Co [No. 194], stretched along [0001] with all other stress components relaxed to a constant 8 GPa hydrostatic pressure, stress and strain in excess of their hydrostatic values by DFT-PBEsol (remark: past the first instability in PBEsol) => magnetic moment per 2-atom cell at 27.5% tensile strain 3.45 μB, magnetic moment per 2-atom cell at 30% tensile strain 3.47 μB, magnetic moment per 2-atom cell at 32.5% tensile strain 3.48 μB, magnetic moment per 2-atom cell at 35% tensile strain 3.49 μB, magnetic moment per 2-atom cell at 37.5% tensile strain 3.5 μB